DFT results

zirconium nitride iodide, nanosheet | PBEsol | ionization potential: 5.07 eV
GeSb2Te4, sheet | LDA | ionization potential: 5.11 eV
MoW2Te2SSe3, nanosheet, +0.75% in-plane biaxial strain | PBEsol (remark: doubtful) | ionization potential: 5.05 eV
Sn5CdO6, nanosheet, lattice parameters set to MgSn5O6 values | PBEsol (remark: doubtful) | ionization potential: 4.97 eV